DFT results

## amorphous HfO2 with 6.7 OH/nm², reaction O-[C3H9Si]* + LaCp3 → O-La(C5H5)2* + [C3H9Si]C5H5 (LaCp3 = tris(cyclopentadienyl)lanthanum) at a full inhibitor layer of (dimethylamino)trimethylsilane (bound by SiMe3(NMe2) + H* → SiC3H9* + C2H7N; 2.5 per nm²), less one molecule per cell,, lateral cell area 1.19 nm², under 10 Pa of gas
transition-state theory on rev-vdW-DF2//r2SCAN+rVV10 results
remark: not checked against measurements; a spectator ligand has slipped on or left its metal; one patch of a glass that a learned potential made; with estimated vibrations
log k (base 10, k in s⁻¹) for the surface reaction from the adsorbed state at 250 °C: -11.4

## bare Cu(111), reaction Co(CO)3(NO) → Co(CO)3* + NO* at a full inhibitor layer of aniline (bound by aniline → C6H6N* + ½ H2; 5.4 per nm²), 1.48 nm² cell, gas at 10 Pa
transition-state theory on optB88-vdW//r2SCAN+rVV10 results
remark: not checked against measurements; a structure isn't fully relaxed; a surface atom is drawn up, over an unknown barrier; from a constrained structure, not a true saddle; with estimated vibrations
log k (base 10, k in s⁻¹) for the surface reaction from the adsorbed state at 250 °C: -39.6

## amorphous SiO2 with 4.1 OH per nm², reaction O-H* + Mo(MeCp)(CO)2(NO) → O-Mo(CO)2(NO)* + MeCpH (Mo(MeCp)(CO)2(NO) = dicarbonyl(methylcyclopentadienyl)(nitrosyl)molybdenum) at a full inhibitor layer of (dimethylamino)trimethylsilane (bound by SiMe3(NMe2) + H* → SiC3H9* + C2H7N; 2.8 per nm²), 1.45 nm² cell, gas at 10 Pa
transition-state theory on ωB97M-V//r2SCAN+rVV10 results
remark: not checked against measurements; a higher saddle may lie on the way; a structure isn't fully relaxed; from a constrained structure, not a true saddle; one patch of a glass that a learned potential made; the slab has a lower form; with estimated vibrations
log k (base 10, k in s⁻¹) for the surface reaction from the adsorbed state at 250 °C: -23.8

## bare ruthenium(0001), reaction Hf(MeCp)2Me2 → Hf(MeCp)Me2* + MeCp* (Hf(MeCp)2Me2 = dimethylbis(methylcyclopentadienyl)hafnium) at a full inhibitor layer of aniline (bound by aniline → C6H6N* + ½ H2; 1.9 per nm²), less one molecule per cell,, lateral cell area 1.57 nm², under 10 Pa of gas
transition-state theory on rev-vdW-DF2//r2SCAN+rVV10 results
remark: not checked against measurements; from a constrained structure, not a true saddle; other bonds change too; with estimated vibrations
log k (base 10, k in s⁻¹) for the surface reaction from the adsorbed state at 250 °C: 10.3

## bare tungsten(110), reaction Hf(OiPr)4 → Hf(OiPr)3* + OiPr* (Hf(OiPr)4 = tetraisopropoxohafnium) at a full inhibitor layer of butanethiol (bound by BuSH → C4H9S* + ½ H2; 6.1 per nm²), lateral cell area 1.48 nm², under 10 Pa of gas
transition-state theory on optB88-vdW//r2SCAN+rVV10 results
remark: not checked against measurements; a structure isn't fully relaxed; from a constrained structure, not a true saddle; with estimated vibrations
log k (base 10, k in s⁻¹) for the surface reaction from the adsorbed state at 250 °C: -77.3